compound, symmetry, method, remark, result
ordered Mg0.2Zn0.8Se, I-4, HSE12s, -, calculated band gap 2.8 eV
LaYMn2Os2P4, C222, HSE06 hybrid DFT, -, elastic Debye temperature 446.2 K
Ce2N2Se, P-3m1, r2SCAN meta-GGA, -, formation energy -1.9 eV per atom
Hf2GeN4, P-3m1, WC, doubtful: it includes the strain energy of another functional's geometry, formation energy -0.9 eV per atom
Pb2ZrNbO6, R3m, HSE03, "doubtful: a missing or small moment may come from starting with too little spin, or none", density of states within about 0.2 eV of the Fermi level 0.373 states/eV per atom
RaBe2P2, I4/mmm, DFT-LDA, -, calculated band gap 0.3 eV
Cs2K2AgAuSb2, P-1, DFT (PBEsol), -, formation energy -0.4 eV per atom
Ag2SnSeSTe, Cc, SOGGA, -, volume 27 Å³ per atom
3R-CuInO2, -, HSE06 hybrid DFT, -, calculated band gap 1.7 eV
W2MoS5Se, Cm, rVV10, -, lowest optical phonon at the zone centre (negative if imaginary) 105.0 cm⁻¹
HfSnTe4, P3m1, DFT-LDA, -, density of states within about 0.2 eV of the Fermi level 0.388 states/eV per atom
TaSi5Mo2Ru4, I4/mmm, HSE06 hybrid DFT, -, density of states within about 0.4 eV of the Fermi level 0.370 states/eV per atom
Mo3Rh2Co, P-6m2, DFT (PBEsol), -, density of states within about 0.2 eV of the Fermi level 0.953 states/eV per atom; spin polarisation near the Fermi level -9.36 %; shear modulus (Hill average) 103.3 GPa; Young's modulus (Hill average) 276.0 GPa; elastic constant C11 396.7 GPa; elastic constant C12 259.0 GPa
Cr3Si, Fm-3m, r2SCAN+SOC, doubtful, "density of states within about 0.2 eV of the Fermi level 0.666 states/eV per atom; largest spin moment on one atom 2.199 μB; largest orbital moment on one atom, in size 0.014 μB"
SrIn2I4, C2/m, mTASK, doubtful, mean electron effective mass 2.04 electron masses
CdSiAsN, I212121, HSE06 hybrid DFT, -, calculated band gap 0.0 eV